Simulation summary

When the point defect Hf$_\text{Y}$ in orthorhombic IrSiY [#62] (25% Hf) is calculated with HSE06 hybrid DFT, the DOS near E$_F$ (about ±0.4 eV) is 0.264 states/eV per atom. When the point defect Pd$_\text{Pt}$ in triclinic As$_2$Ba$_6$Pt [#2] (1 in 4) is calculated with vdW-DF2, the DOS near E$_F$ (about ±0.4 eV) is 0.759 states/eV per atom. We ran r2SCAN meta-GGA on the point defect Co$_\text{Cu}$ (site 3 of 4) in tetragonal AgCu$_4$ [#129] (12.5% Co) and found that its DOS near E$_F$ (about ±0.4 eV) is 0.369 states/eV per atom, its spin polarization P close to the Fermi level is -24.12 %, its total magnetic moment per cell is 1.828 Bohr magnetons and its maximum local spin moment is 2.003 Bohr magnetons. We ran DFT (PBEsol) on monoclinic FeMnNi$_4$Pt$_2$ [#12] (remark: doubtful: it relaxed to a cell whose proportions differ from the given one's by over 8%) and found that its DOS near E$_F$ (about ±0.4 eV) is 1.399 states/eV per atom, its spin polarization P close to the Fermi level is -23.78 % and its maximum local spin moment is 3.192 Bohr magnetons. When a neutral Sr vacancy (3-fold site) in Sr5Pd2Ag [Fmmm] (32-atom cell) is calculated with HSE06 hybrid DFT, the DOS near E$_F$ (about ±0.4 eV) is 0.522 states/eV per atom. We ran vdW-DF2 on the point defect Ta$_\text{Nb}$ in rhombohedral Mo$_4$Nb$_3$ [#148] (8.33% Ta) and found that its DOS near E$_F$ (about ±0.4 eV) is 0.648 states/eV per atom. We ran HSE06 hybrid DFT on Ta substituting for Nb in TiNb2Sn [P42/mmc] (1 in 16) and found that its DOS near E$_F$ (about ±0.4 eV) is 0.873 states/eV per atom. We ran rev-vdW-DF2 on the point defect Se$_\text{Te}$ (site 8 of 8) in triclinic Hf$_2$NbTe$_8$Ti [#1] (1 in 16) and found that its DOS near E$_F$ (about ±0.4 eV) is 0.501 states/eV per atom. We ran r2SCAN-L on the neutral point defect Al$_\text{Ga}$ in rhombohedral AlCaGa$_2$Pd$_4$ [#166] (32-atom cell) and found that its DOS near E$_F$ (about ±0.4 eV) is 0.338 states/eV per atom. We ran HSE06 hybrid DFT on the point defect Ge$_\text{Si}$ in monoclinic AuLaSiZn$_2$ [#5] (1 in 5) and found that its DOS near E$_F$ (about ±0.4 eV) is 0.293 states/eV per atom. When the point defect Cl$_\text{Te}$ in tetragonal bismuth oxytelluride [#139] (1 in 5) is calculated with HSE06 hybrid DFT, the DOS near E$_F$ (about ±0.4 eV) is 0.118 states/eV per atom. When the neutral point defect V$_\text{Ta}$ (6-fold site) in tetragonal O$_9$Sr$_2$Ta$_5$ [#123] (32-atom cell) is calculated with r2SCAN meta-GGA, the DOS near E$_F$ (about ±0.4 eV) is 0.124 states/eV per atom. We ran SG4 on hexagonal In$_3$Te$_3$Y$_{10}$ [#189] and found that its DOS near E$_F$ (about ±0.4 eV) is 0.824 states/eV per atom. We ran r2SCAN+rVV10 on modified-fluorite ruthenium dioxide and found that its DOS near E$_F$ (about ±0.4 eV) is 0.511 states/eV per atom. When orthorhombic AlPdY [#62] is calculated with MS1, the DOS near E$_F$ (about ±0.4 eV) is 0.516 states/eV per atom. When the neutral point defect Sc$_\text{Y}$ in tetragonal ScTeY [#129] (24-atom cell) is calculated with HSE06 hybrid DFT, the DOS near E$_F$ (about ±0.4 eV) is 0.686 states/eV per atom. We ran MS-PBEl on UAl3 [Pm-3m] and found that its DOS near E$_F$ (about ±0.4 eV) is 1.290 states/eV per atom and its maximum local spin moment is 2.147 Bohr magnetons. When bromine incorporated on the arsenic sublattice (6-fold site) in monoclinic tungsten diarsenide [C2/m, No. 12] (1 in 24) is calculated with r2SCAN-L, the DOS near E$_F$ (about ±0.4 eV) is 0.462 states/eV per atom. We ran HSE03 on a neutral Ru-on-Rh antisite (next to 2 Pt, 4 Rh and 6 Ru) in Ru5Rh4Pt [Pm] (40-atom cell) and found that its DOS near E$_F$ (about ±0.4 eV) is 0.954 states/eV per atom. We ran HSE06 hybrid DFT on the point defect Ir$_\text{Si}$ in L12 trinickel silicide (1 in 8) and found that its DOS near E$_F$ (about ±0.4 eV) is 0.521 states/eV per atom. We ran DFT-LDA on Y3Ag3Al8 [C2/m] and found that its DOS near E$_F$ (about ±0.4 eV) is 0.359 states/eV per atom. We ran DFT (PBEsol) on V substituting for Nb (4-fold site) in Nb5Si3 [Fmmm] (1 in 20) and found that its DOS near E$_F$ (about ±0.4 eV) is 0.444 states/eV per atom. When cubic Mo$_3$W [#223] is calculated with r2SCAN+SOC, the DOS near E$_F$ (about ±0.4 eV) is 0.543 states/eV per atom. When the point defect Se$_\text{Al}$ in NiAs-type aluminum arsenide [#194] (1 in 18) is calculated with OFR2, the DOS near E$_F$ (about ±0.4 eV) is 0.223 states/eV per atom.